{"compound": "tetragonal Pd₇In", "space_group": "I4/mmm", "system": "+1% [100] uniaxial strain", "method": "DFT (LDA)", "DOS near EF (about ±0.2 eV) [states/eV per atom]": 1.307}
{"compound": "NiAs-type ScTe", "space_group": "P63/mmc", "system": "+2% uniaxial strain along [1-100]", "method": "DFT (LDA)", "DOS near EF (about ±0.2 eV) [states/eV per atom]": 0.798, "strain energy Es [meV per atom]": 2.143, "uniaxial stress (tension positive) [GPa]": 1.293}
{"compound": "tetragonal VMo₂", "space_group": "I4/mmm", "method": "HISS", "DOS near EF (about ±0.2 eV) [states/eV per atom]": 0.353, "average vF [10⁵ m/s]": 8.403}
{"compound": "tetragonal NbRuNiAl", "space_group": "I-4m2", "system": "at a pressure of 2 GPa", "method": "MVS", "DOS near EF (about ±0.2 eV) [states/eV per atom]": 0.661, "average vF [10⁵ m/s]": 2.401}
{"compound": "tetragonal Pt₂CuIn", "space_group": "I4/mmm", "method": "SCAN+rVV10", "DOS near EF (about ±0.2 eV) [states/eV per atom]": 0.263, "average vF [10⁵ m/s]": 10.31}
{"compound": "Hf2AlSi2", "space_group": "Immm", "system": "-1.6% biaxial strain in the (010) plane", "method": "r2SCAN+SOC", "DOS near EF (about ±0.2 eV) [states/eV per atom]": 0.368, "strain energy Es [meV per atom]": 7.515, "mean in-plane stress σ∥ (positive = tensile) [GPa]": -4.592}
{"compound": "cubic Ti₃Al", "space_group": "Pm-3m", "system": "at the lattice parameters of Ti₃In", "method": "revTPSS", "DOS near EF (about ±0.2 eV) [states/eV per atom]": 1.080}
{"compound": "MoSi2-type Ti₂Pd", "space_group": "I4/mmm", "method": "WC", "DOS near EF (about ±0.2 eV) [states/eV per atom]": 0.619, "average vF [10⁵ m/s]": 4.234}
{"compound": "trigonal Sn₂Pb₅Si", "space_group": "P3m1", "method": "DFT-r2SCAN", "DOS near EF (about ±0.2 eV) [states/eV per atom]": 0.238}
{"compound": "orthorhombic CoRh", "space_group": "Amm2", "system": "at the lattice parameters of FeCo", "method": "OFR2", "DOS near EF (about ±0.2 eV) [states/eV per atom]": 1.343, "electron spin polarization in an energy window around EF [%]": 20.99, "maximum local spin moment [μ_B]": 1.109}
{"compound": "orthorhombic Lu₃SeP₂", "space_group": "Immm", "method": "DFT (LDA)", "DOS near EF (about ±0.2 eV) [states/eV per atom]": 0.230}
{"compound": "tetragonal TaO", "space_group": "P4/nmm", "method": "DFT-r2SCAN", "DOS near EF (about ±0.2 eV) [states/eV per atom]": 0.621, "average vF [10⁵ m/s]": 4.078}